DFT results

amorphous In-Ga-Zn oxide (In:Ga:Zn = 10:1:1), O atom (neighbours Ga at 1.80 Å (which has 3 O), In at 2.11 Å (5 O), In at 2.11 Å (5 O); 3.14 Å from the defect) at an O vacancy (charge +1; the missing O was bonded to 3 In and 1 Ga; nearest metals Ga at 1.9 Å, In at 2.3 Å, In at 2.5 Å, In at 2.8 Å and In at 3.5 Å) / r²SCAN (remark: not checked against measurements; a learned potential made the glass; this form is never the stable one in HSE06) / isotropic ¹⁷O hyperfine constant a_iso: -41.7 MHz / smallest-magnitude principal component of the oxygen-17 hyperfine interaction: -34.3 MHz / intermediate-magnitude principal value of the ¹⁷O hyperfine tensor: -34.6 MHz / ¹⁷O hyperfine principal value (largest in magnitude): -56.2 MHz
sulfur substituted for one titanium atom lying 1.3 Å beneath the aluminum-terminated (110) surface of gamma TiAl, indices given with respect to the four-atom unit cell / rev-vdW-DF2 (remark: this method missed its lab check on pure metals) / S_Ti defect formation energy with chemical potentials from gas-phase H2S minus H2 for S and the elemental solid for Ti: -0.44 eV / E_segr from a like site at 4.2 Å depth to this site (negative if exothermic): -0.42 eV
anatase-phase TiO2 in which 1 N and 1 F replace O atoms in a cell of 16 formula units, most stable configuration found, fully relaxed cell, orthorhombic Pmm2 / PBEsol (remark: not checked against measurements) / lowest optical phonon frequency ω(Γ) for the 48-atom cell with no LO-TO correction: 69 cm^-1 / ω_max(Γ) (optical modes, 48-atom cell, no LO-TO splitting): 957 cm^-1
amorphous phase of In-Ga-Zn-O with 1:3:6 cation stoichiometry, O atom (neighbours Ga at 1.80 Å (which has 4 O), Zn at 1.93 Å (4 O), Zn at 1.99 Å (4 O); 3.05 Å from the defect) at interstitial H (charge -1; as H on metal; nearest metals Ga at 1.6 Å, Zn at 2.0 Å, Zn at 2.1 Å, Zn at 3.2 Å and Zn at 3.3 Å) / HSE06 ΔSCF on r2SCAN geometries (remark: not checked against measurements; a learned potential made the glass; usually not the lowest form at this charge; without the cell's charged background, about 0.2 eV higher per unit of positive charge) / O 1s binding energy relative to the average for oxygen in the defect-free film: -0.50 eV
ferroelectric HfO2 (space group Pca2_1) doped with lanthanum at 12.5% of the cation sites in clusters of neighboring atoms and compensated by vacancies at 3.12% of the oxygen sites, σ = 0, Hf28La4O62 supercell / PBEsol (remark: the polar phase is strongly distorted) / mean static relative permittivity at constant strain: 29.4 / long-axis (a) static dielectric constant, strain-clamped: 23.3 / low-frequency dielectric constant along [010], clamped cell: 33.4 / κ along the polar axis c (static, fixed strain): 31.5
4H-SiC (P63mc), N on C's site next to a vacancy of Si, 4H polytype, charge -1, spin 1, on the hexagonal site of C and the quasi-cubic site of Si, about Cs symmetry, nucleus: C with 3 Si at 1.82 to 1.84 Å, with the most spin, mean of 2 alike / HSE06 / ¹³C Fermi contact term a: 60.1 MHz / anisotropic ¹³C HFC A_aniso (A∥ = A_iso + 2A_aniso): 24.1 MHz / local spin population from Voronoi analysis: 0.554 electrons / site-projected net spin of s character (PAW sphere): 0.026 electrons / p-orbital spin population in the atom's PAW sphere: 0.277 electrons
otherwise clean Si(001)-2×1, with one Sn atom in the nearest like top site that isn't bonded to the site, reaction Cl* + H* → HCl(g) (recombinative desorption) at neighbouring atoms of two dimers in one row (Si-Cl and Si-H), 2.36 nm² cell / r2SCAN+rVV10 (remark: the saddle may be that of another motion) / R(Cl-H) in the transition-state geometry, new bond: 1.29 angstrom / d(Si–H) at the TS (bond cleaved): 3.63 angstrom / d(Si–Cl) at the TS (bond cleaved): 2.78 angstrom / lower limit of the transition-state imaginary frequency: 226 cm^-1
surface reaction HCOOH_ads → HCOO_ads + H_ads on single-crystal Ir(211) / optB88-vdW//rev-vdW-DF2 (remark: the same calculation in rev-vdW-DF2 missed its lab check) / E_TS − E_IS, with the adsorbed reactant as initial state: 0.24 eV / transition-state energy referenced to the vapor-phase reactant: -0.89 eV
orthorhombic GeSe, Ni interstitial defect / r2SCAN+rVV10 / Bader charge on Ni for defect charge state q = +1: 0.10 e / Bader charge on Ni for defect charge state q = 0: -0.01 e
InGaZnO4 (amorphous, quench rate = 3 K/ps), O atom (bonded to 2 Ga and 2 Zn; 3.14 Å from the defect) at an O vacancy holding two H (charge +2; as one H on metal and a hydroxyl; the missing O was bonded to 2 In, 1 Ga and 1 Zn; nearest metals Ga at 1.9 Å, Zn at 2.1 Å, In at 2.3 Å, In at 2.5 Å and Zn at 3.3 Å) / HSE06 on r2SCAN geometries (remark: such values missed their lab check; a learned potential made the glass) / electric quadrupole coupling constant C_Q of the O-17 nucleus: 2.46 MHz
α-cristobalite SiO2(101) with 4.9 NH2 per nm², band of the scissor of NH2 bonded to Si (the lower in wavenumber of 2 such; 4 modes per cell), 1.6 nm² cell / PBEsol (remark: not checked against measurements; one of several forms of this termination) / surface-normal component of the infrared intensity per cell: 79 km/mol
bare, unpassivated (110) NiAl, surface Ni atom (bonded to H, 6 Al and 4 Ni, and to Si of the adsorbate; level with the adsorbate-free surface's top heavy atom; one of 2 alike) beside intact adsorbed SiH4, θ = 1.08 nm⁻² / r2SCAN on r2SCAN+rVV10 geometries (remark: partly dissociated, with a bond stretched by over 18%) / ground-state partial charge on Ni from Bader analysis: -1.35 e / Bader charge of Ni with the core hole (hole charge included): -0.58 e
formation of cyclo[C(CHC)CH(O)CHCHCHCH]* and H* from cyclo[C(CHCH)CH(O)CHCHCHCH]* on the Ru(10-15) facet / r2SCAN+rVV10//rev-vdW-DF2 (remark: the same calculation in rev-vdW-DF2 missed its lab check) / E_TS − E_IS, with the adsorbed reactant as initial state: 0.06 eV
Cu (Fm-3m), adsorbed atomic Cl on the (111) surface, Cl adsorbed at a mid-terrace hcp site, coordinated to 3 terrace Cu atoms, on unreconstructed stepped (557) with 12.4 Å terraces and close-packed, square-microfacet A steps, one Cl every 7.6 Å along the step direction / RPBE on rescaled PBEsol geometries (remark: not checked against measurements) / relative energy ΔE with respect to the most favorable terrace site: 0.03 eV
bare W(110), ordered monolayer of the phosphonic acid C2H7O3P (R-PO(OH)2 → RPO3H* + ½ H2, R = ethyl), 4.04 molecules per nm², 2 per cell / optB88-vdW on rev-vdW-DF2 geometries (remark: this kind of calculation missed its lab check; such changes were mostly too negative; noisy by about 0.05 eV) / work-function modification Δϕ due to the coating: -2.96 eV
transition state of nitrogen in-diffusion at the silicon-terminated ZrSi2(021) surface, axes c < a < b, 1.6 N atoms/nm², between its most stable site up to 2.58 Å deep and that 2.58 to 5.16 Å deep / rev-vdW-DF2 / Δr_max (host atoms): 0.59 angstrom / elastic energy of the host crystal: 1.08 eV
gaseous CrBr3, name: chromium tribromide / binary-encounter-Bethe (BEB) theory on Hartree-Fock orbitals with an ωB97M-V threshold (remark: not checked against measurements; its ionization threshold is unsure; Hartree-Fock's electronic state may differ from DFT's) / total electron-impact ionization cross section at 100 eV: 13.3 Å² / total electron-impact ionization cross section at 200 eV: 10.3 Å² / total electron-impact ionization cross section at 500 eV: 5.95 Å² / total electron-impact ionization cross section at 1000 eV: 3.59 Å²
vacancy-compensated Ca-doped Pca2₁ HfO2, Ca on 3.12% of cation sites and vacancies on 1.56% of O sites, biaxially strained (-3%) (001) film, one Hf31CaO63 special quasi-random supercell, monodomain state, direction 1 the long axis and direction 3 the polar axis, with P measured from fluorite / LDA (remark: not checked against measurements) / piezoelectric modulus e31: -0.31 C/m2 / piezoelectric modulus e32: -1.61 C/m2 / piezoelectric modulus e15: 0.12 C/m2 / piezoelectric modulus e24: 0.86 C/m2
a regular O atom near the interface of amorphous HfO2 on amorphous InGa3Zn2O8, 2.0 Å into the amorphous HfO2 from interface 1, total charge +1, reaction: O-H → H on another O, sought towards the channel's middle / r2SCAN + harmonic transition-state theory (remark: one path at one site in one model; the reactants have a lower arrangement; only H's modes are counted; no tunnelling; not checked against measurements) / deuterium kinetic isotope effect (k_H/k_D) on the forward rate constant at 125 °C: 3.6 / deuterium kinetic isotope effect (k_H/k_D) on the forward rate constant at 400 °C: 2.4
beta-Si3N4 (0001) (clean surface), C atom (bonded to 2 H, C and S) of intact adsorbed EtSH, θ = 0.67 nm⁻² / PBEsol ΔSCF on r2SCAN+rVV10 geometries (remark: its lab check passed, but had no case like this; the surface is metastable, as it has a lower form; at best metastable, as a reacted form is lower) / C 1s XPS peak position on a binding-energy scale zeroed at the adsorbate-free surface's vacuum level and calibrated with one measured line: 291.38 eV
monoclinic HfO2 (P21/c), F–H complex (F_i–H_i), charge 0, C1 symmetry, local vibrational mode: the highest of 2, mainly a stretch of O-H / r²SCAN / KE(defect H)/KE(mode): 0.94 / fraction of the mode's kinetic energy on one O atom 0.97 Å from the defect H atom: 0.06
freestanding (010)-oriented monoclinic ZrO2 (P21/c) thin film with a thickness of 6 cation layers, HF coverage of 1 per 27 Å² on each side / r2SCAN+rVV10 (remark: not checked against measurements) / avg. bond length (cation layer no. 1 from the surface, top/bottom avg.): 2.117 angstrom / avg. bond length (cation layer no. 2 from the surface, top/bottom avg.): 2.141 angstrom / avg. bond length (cation layer no. 3 from the surface, top/bottom avg.): 2.144 angstrom
N2H4 + Br → NH2NH + HBr reaction with all species adsorbed on Mo(321) / harmonic transition-state theory on rev-vdW-DF2 (remark: this method missed its lab check on barriers; a lower path, on which other bonds change too, may exist) / log₁₀(k_1/s⁻¹), forward step, per site with θ = 1 for each adsorbed reactant, T = 200 °C: -6.6 / log₁₀(k_1/s⁻¹), forward step, per site with θ = 1 for each adsorbed reactant, T = 300 °C: -3.1 / log₁₀(k_1/s⁻¹), forward step, per site with θ = 1 for each adsorbed reactant, T = 400 °C: -0.7 / common logarithm of the rate constant of the back reaction in s⁻¹ per site, at 300 °C and unit coverages: 9.6
the reaction cyclo[C(CCHO)CCHCHCH]* → cyclo[C(CCH)CCHCHCH]* + O* on Rh(211) / harmonic transition-state theory on RPBE//rev-vdW-DF2 / 200 °C forward rate constant, log10(k/s⁻¹): -0.1 / 300 °C forward rate constant, log10(k/s⁻¹): 2.3 / 400 °C forward rate constant, log10(k/s⁻¹): 3.9 / common logarithm of the rate constant of the back reaction in s⁻¹ per site, at 300 °C and unit coverages: -0.6
reaction of HF with Si(GeH3)(OH)2–GeH3 (model compound for SiGe) that cleaves the Si–Ge linkage in aqueous solution, microsolvated by 3 extra waters, 1 mol/L etchant, associative route / DLPNO-CCSD(T)/CBS//B3LYP-D4 plus ωB97M-V/SMD solvation (remark: this method missed its lab check) / G_rel of the reactant complex (RC) at 25 °C, with the infinitely separated reactants set to zero: 25.0 kJ mol⁻¹ / relative Gibbs free energy of TS1 (Si-F bond forming and 2 H transfers, 25 °C, separated reactants set to zero): 69.4 kJ mol⁻¹ / free-energy difference at 25 °C (first intermediate, an adduct, minus separated reactants): 57.1 kJ mol⁻¹ / ΔG of the second intermediate vs. separated reactants (bond broken, new group bound to the center, 25 °C): 43.6 kJ mol⁻¹ / relative free energy of the product complex (PC) at 25 °C, with the sum of the isolated reactants set to zero: -95.8 kJ mol⁻¹
Al(CH3)3I(ads) on Al3Sc(111) with Al/Sc termination / rev-vdW-DF2 (remark: an adsorbate has partly split) / smallest bond length between C of the adsorbate and Sc of the surface: 2.78 angstrom / smallest bond length between I of the adsorbate and Sc of the surface: 2.97 angstrom / smallest bond length between I of the adsorbate and Al of the surface: 3.10 angstrom / r_max(Al–C), adsorbate-internal bonds: 2.01 angstrom / internal Al-I bond length of the adsorbate: 3.10 angstrom
amorphous In-Zn-O with In:Zn = 2:1, In atom (neighbours O at 2.04, 2.11, 2.21 and 2.36 Å; H at 1.82 Å; nearest metal Zn at 3.10 Å; 1.82 Å from the defect) at interstitial H (charge -1; as H on metal; nearest metals In at 1.8 Å, In at 2.1 Å, In at 2.7 Å, Zn at 3.1 Å and Zn at 3.4 Å) / r²SCAN (remark: such values missed their lab check, which had only other elements; a learned potential made the glass; usually not the lowest form at this charge) / indium-115 quadrupolar coupling C_Q: -374 MHz / EFG asymmetry parameter η: 0.31
Si32P4O74 model of phosphosilicate glass with one phosphorus atom per eight silicon atoms, one CH4 molecule, static geometry at the minimum-energy site of one simulation cell, centre 2.99 Å from the closest atom of the guest-free glass, closest contact H···O = 2.53 Å / r2SCAN+rVV10 (remark: the glass is a bond-switching model) / highest harmonic eigenfrequency of the guest with the glass immobilised: 3150 cm^-1 / 2nd highest harmonic frequency of the guest (host atoms fixed): 3140 cm^-1 / guest harm. vib. freq. (3rd highest, glass fixed): 3120 cm^-1 / 4th highest harmonic vibrational wavenumber of the guest in the rigid glass: 3010 cm^-1 / 5th highest harmonic vibrational wavenumber of the guest in the rigid glass: 1560 cm^-1 / 6th highest harmonic vibrational wavenumber of the guest in the rigid glass: 1550 cm^-1
gaseous ZrCl(NMe2)2⁻, singlet, anion of: chlorobis(dimethylamido)zirconium / ωB97M-V//ωB97X-D3(BJ) / triplet energy relative to the singlet (without ZPE): 0.35 eV
amorphous phase of In-Ga-Zn-O with 4:2:3 cation stoichiometry, Zn atom (with a share of the trapped electrons; neighbours O at 1.91, 1.91 and 2.11 Å; nearest metal In at 2.70 Å; 3.77 Å from the defect) at interstitial H (charge -1; as a hydroxyl; nearest metals In at 2.4 Å, In at 2.5 Å, Ga at 2.9 Å, Ga at 2.9 Å and In at 3.1 Å) / r2SCAN ΔSCF (remark: not checked against measurements; a learned potential made the glass; it may ionize in a larger cell; metals trap two of the electrons, and in HSE06 such forms are almost never as stable as charge +1; includes a lasting rearrangement of the glass; without the cell's charged background, about 0.2 eV higher per unit of positive charge) / Zn 2p binding energy relative to the average for zinc in the defect-free film: -0.30 eV
vacancy-compensated La-doped Pca2₁ Hf0.5Zr0.5O2, La on 12.5% of cation sites and vacancies on 3.12% of O sites, fully relaxed, one Hf14Zr14La4O62 special quasirandom structure (SQS), single-domain, x_1 along the long axis and x_3 along P, with P referenced to fluorite / r2SCAN+rVV10 / clamped-ion elastic stiffness constant c33: 414 GPa
gaseous BClI2, name: chlorodiiodoborane / B2GP-PLYP-D3(BJ)//ωB97X-D3(BJ) / vertical ionization potential: 9.41 eV